Formula & Space group & System & Method & C$_{Q}$(¹¹B) [MHz] & net spin within the atom's Voronoi cell [electrons] & Local s-channel spin population (PAW-sphere projection) [electrons] & Atomic p spin population ρ$_{p}$ (PAW sphere) [electrons] \\
\hline
BN & F-43m & Zn on B's site, charge 0, spin 1/2, about C3v symmetry, nucleus: B with 4 N at 1.56 to 1.57 Å, 2.78 Å from the atom with the most spin, mean of 3 alike & hybrid DFT (HSE06) & -0.12 & -0.003 & -0.001 & -0.002 \\